We ran LDA on Pb<sub>3</sub>SnTe<sub>4</sub> [Cmmm] and found that its Voigt–Reuss–Hill shear modulus is 32.14 GPa, its Hill-averaged Young's modulus is 79.07 GPa, its Poisson's ratio from the Hill-averaged bulk and shear moduli is 0.230, its v<sub>L</sub> (polycrystal) is 3.346 km/s and its transverse elastic wave velocity in the polycrystal is 1.981 km/s. When Cs<sub>2</sub>SeBr<sub>3</sub>I<sub>3</sub> [R3m] is calculated with SevenNet-l3i5 (machine-learned potential), the Voigt–Reuss–Hill shear modulus is 2.55 GPa, the Hill-averaged Young's modulus is 6.76 GPa, the elastic tensor component C<sub>11</sub> is 10.01 GPa, the elastic tensor component C<sub>12</sub> is 4.91 GPa, the elastic tensor component C<sub>13</sub> is 4.57 GPa and the elastic tensor component C<sub>33</sub> is 10.80 GPa. We ran PET-OMat-S (machine-learned potential) on Al4As3Sb [Pmm2] (on the lattice of Ga4As3Sb) and found that its Voigt–Reuss–Hill shear modulus is 36.46 GPa, its Hill-averaged Young's modulus is 90.82 GPa, its Poisson's ratio from the Hill-averaged bulk and shear moduli is 0.245, its v<sub>L</sub> (polycrystal) is 5.385 km/s, its transverse elastic wave velocity in the polycrystal is 3.127 km/s and its Debye characteristic temperature from elastic data is 351.9 K. When Ta [Im-3m] is calculated with MACE-MPA-0 (machine-learned potential), the Voigt–Reuss–Hill shear modulus is 34.28 GPa, the Hill-averaged Young's modulus is 97.34 GPa, the elastic tensor component C<sub>11</sub> is 240.6 GPa, the elastic tensor component C<sub>12</sub> is 183.9 GPa, the elastic tensor component C<sub>44</sub> is 38.96 GPa and the Poisson's ratio from the Hill-averaged bulk and shear moduli is 0.420. In experiments on it, the shear modulus is 69 GPa (0 K), the Young's modulus is 180 GPa (grade Ta-GS), the C11 is 262 GPa (single crystal, 298 K), the C12 is 160 GPa (bcc, single crystal), the C44 is 82.5 GPa (single crystal) and the Poisson's ratio is 0.35 (body-centered cubic). We ran r²SCAN on Zn4TeSe3 [P-43m] and found that its Voigt–Reuss–Hill shear modulus is 29.24 GPa, its Hill-averaged Young's modulus is 75.61 GPa, its elastic tensor component C<sub>11</sub> is 85.47 GPa, its elastic tensor component C<sub>12</sub> is 48.57 GPa and its elastic tensor component C<sub>44</sub> is 39.81 GPa. We ran LDA on rock-salt InN [Fm-3m] (on the lattice of ScN) and found that its Voigt–Reuss–Hill shear modulus is 157.9 GPa, its Hill-averaged Young's modulus is 410.3 GPa, its elastic tensor component C<sub>11</sub> is 582.4 GPa, its elastic tensor component C<sub>12</sub> is 219.5 GPa and its elastic tensor component C<sub>44</sub> is 143.9 GPa. We ran PET-OMat-S (machine-learned potential) on Ba<sub>2</sub>LaAl<sub>3</sub>O<sub>9</sub> [P-3m1] and found that its Voigt–Reuss–Hill shear modulus is 72.52 GPa, its Hill-averaged Young's modulus is 188.3 GPa, its elastic tensor component C<sub>11</sub> is 265.4 GPa, its elastic tensor component C<sub>12</sub> is 105.6 GPa, its elastic tensor component C<sub>13</sub> is 92.06 GPa and its elastic tensor component C<sub>33</sub> is 289.8 GPa. When Ga<sub>5</sub>AlAs<sub>6</sub> [P3m1] is calculated with PET-OMat-S (machine-learned potential), the Voigt–Reuss–Hill shear modulus is 38.91 GPa, the Hill-averaged Young's modulus is 96.10 GPa, the elastic tensor component C<sub>11</sub> is 118.7 GPa, the elastic tensor component C<sub>12</sub> is 35.20 GPa, the elastic tensor component C<sub>13</sub> is 27.47 GPa and the elastic tensor component C<sub>33</sub> is 125.9 GPa. When CaCl2-type CaBr2 [Pnnm] is calculated with PBEsol, the Voigt–Reuss–Hill shear modulus is 10.38 GPa, the Hill-averaged Young's modulus is 26.76 GPa, the Poisson's ratio from the Hill-averaged bulk and shear moduli is 0.289, the v<sub>L</sub> (polycrystal) is 3.177 km/s and the transverse elastic wave velocity in the polycrystal is 1.730 km/s. When SrAs<sub>2</sub>O<sub>6</sub> [P-31m] (with the lattice vectors of CaAs<sub>2</sub>O<sub>6</sub>) is calculated with r²SCAN, the Voigt–Reuss–Hill shear modulus is 79.71 GPa, the Hill-averaged Young's modulus is 208.2 GPa, the elastic tensor component C<sub>11</sub> is 371.6 GPa, the elastic tensor component C<sub>12</sub> is 161.9 GPa and the elastic tensor component C<sub>13</sub> is 112.7 GPa. When Zr<sub>2</sub>Nb<sub>3</sub>N<sub>5</sub> [R-3m] is calculated with PET-OMAD-S (machine-learned potential), the Voigt–Reuss–Hill shear modulus is 126.4 GPa, the Hill-averaged Young's modulus is 326.9 GPa, the elastic tensor component C<sub>11</sub> is 420.1 GPa, the elastic tensor component C<sub>12</sub> is 143.2 GPa, the elastic tensor component C<sub>13</sub> is 220.6 GPa and the elastic tensor component C<sub>33</sub> is 358.1 GPa. When Ta<sub>4</sub>Co<sub>7</sub>Ag [C2/m] is calculated with PET-OMat-S (machine-learned potential), the Voigt–Reuss–Hill shear modulus is 98.38 GPa, the Hill-averaged Young's modulus is 254.0 GPa, the Poisson's ratio from the Hill-averaged bulk and shear moduli is 0.291, the v<sub>L</sub> (polycrystal) is 5.076 km/s, the transverse elastic wave velocity in the polycrystal is 2.756 km/s and the Debye characteristic temperature from elastic data is 386.5 K.